We ran r2SCAN+rVV10 on orthorhombic LiH$_{6}$I (space group Immm, no. 71) and found that its electron mass (along b) is 0.53 m_e, its electron mass (along c) is 1.4 m_e and its electron mass (along a) is 1.9 m_e. We ran DFT (r2SCAN) on NaEuS2 (space group R-3m) and found that its electrons per atom (filled shells, Eu 5d) is 1.8, its electrons per atom (filled shells, Eu 4f) is 6.4, its band centre from the Fermi level (filled shells, Eu 4f) is -0.91 eV, its electrons per atom (filled shells, S 3p) is 4.8 and its band centre from the Fermi level (filled shells, S 3p) is -1.59 eV. We ran DFT (r2SCAN) on monoclinic Ba$_{3}$TeO$_{6}$ (space group P2$_{1}$/c, no. 14) and found that its electrons per atom (filled shells, O 2p) is 5.2 and its band centre from the valence band top (filled shells, O 2p) is -1.63 eV. When monoclinic Bi$_{2}$PbK$_{2}$ (space group C2/m, no. 12) is calculated with r2SCAN+rVV10, the electrons per atom (filled shells, Bi 6s) is 1.8, the band centre from the valence band top (filled shells, Bi 6s) is -10.51 eV, the electrons per atom (filled shells, Bi 6p) is 3.7 and the band centre from the valence band top (filled shells, Bi 6p) is -1.87 eV. When monoclinic Ga$_{2}$Au$_{5}$Ag$_{5}$ (space group C2/m, no. 12) is calculated with DFT (r2SCAN), the field gradient Vzz (Ga) is 1.65 ×10²¹ V/m², the field gradient's asymmetry (Ga) is 0.50, the quadrupole coupling size (Ga) is 6.81 MHz and the highest NQR line (Ga) is 3.55 MHz. We ran DFT (r2SCAN) on triclinic VMg$_{4}$N$_{4}$ (space group P$\bar{1}$, no. 2) and found that its distance to the next valence band of its spin is 0.02 eV. We ran DFT (r2SCAN) on orthorhombic Al$_{15}$Pt$_{6}$Sc$_{2}$ (space group Cmcm, no. 63) and found that its formation energy is -0.96 eV/atom. We ran hybrid DFT (HSE06) on trigonal Sc$_{2}$SeO$_{6}$ (space group P321, no. 150) and found that its calculated band gap is 4.24 eV.